scandium oxide (R-3c), at 300 K
functional: r²SCAN
lattice thermal conductivity along the a axis: 16 W/(m K)
κ_lat (b axis): 16 W/(m K)
c-axis lattice thermal conductivity: 16 W/(m K)
lab value: Sc2O3 (Ia-3): thermal conductivity = 18 W/(m K) (single crystal, undoped); Sc2O3 (cubic, Ia-3): thermal conductivity = 18 W/(m K)